| Crystal | Symmetry | Method | Calculated band gap [eV] |
|---|---|---|---|
| As3 In6 P2 Sb1 | Pmm2 | HISS | 0.54 |